Calculated properties

compound	case	method	remark	thermochemical onset at 0 K [eV]
gas-phase dissociative electron attachment e⁻ + CH2(SiMe3)2 → (CH3)3SiCHSi(CH3)3⁻ + H	parent molecule: bis(trimethylsilyl)methane	ωB97M-V//ωB97X-D3(BJ)	not checked against measurements	2.66
gas-phase ion-pair formation e⁻ + AlMe(OH) → AlMe⁺ + OH⁻ + e⁻	-	r2SCAN-D4//ωB97X-D3(BJ)	not checked against measurements	10.13
gas-phase dissociative electron attachment e⁻ + Hf(SiMe3)(OMe)3 → Hf(OMe)3⁻ + SiMe3	-	ωB97M-V//ωB97X-D3(BJ)	not checked against measurements	2.54
the gas-phase dissociative electron attachment e⁻ + CF3O → COF2 + F⁻	parent molecule: trifluoromethoxy radical	CCSD(T)//ωB97X-D3(BJ)	not checked against measurements	-2.34